Simulation summary

## Ca2CrH6 in Fm-3m
DFT-r2SCAN results
site-resolved magnetic moment (Cr): 1.40 Bohr magnetons

## K2PuO4(O2) in C2/m
DFT-r2SCAN results
site-resolved magnetic moment (Pu): 0.88 Bohr magnetons

## Ni9Mn2Cr in P4/mmm, #123
DFT-r2SCAN results
site-resolved magnetic moment (Cr): 2.30 Bohr magnetons
site-resolved magnetic moment (Mn): 3.56 Bohr magnetons

## HfMn2Ge2 in I4/mmm
DFT-r2SCAN results
site-resolved magnetic moment (Hf): -0.16 Bohr magnetons
site-resolved magnetic moment (Mn): 2.61 Bohr magnetons
site-resolved magnetic moment (Ge): -0.07 Bohr magnetons

## Co3InN in Pm-3m
DFT-r2SCAN results
site-resolved magnetic moment (Co): 1.09 Bohr magnetons
site-resolved magnetic moment (In): -0.04 Bohr magnetons
site-resolved magnetic moment (N): 0.15 Bohr magnetons

## PtCo2Zr2 in P4/mbm, #127
DFT-r2SCAN results
site-resolved magnetic moment (Zr): -0.16 Bohr magnetons
site-resolved magnetic moment (Co): 1.10 Bohr magnetons

## cubic MnRb2F6
r²SCAN+U results
site-resolved magnetic moment (Mn): 2.50 Bohr magnetons

## V2MnSi6 in C222
DFT-r2SCAN results
site-resolved magnetic moment (Mn): 1.18 Bohr magnetons